Computed values

| Crystal | Case | Method | Net spin on all the Si atoms [electrons] | Net spin on all the Zn atoms [electrons] |
|---|---|---|---|---|
| Si | zinc-vacancy complex, net charge -1, electron spin 1/2, roughly Cs local symmetry | r2SCAN on HSE06 geometries | 1.00 | 0.00 |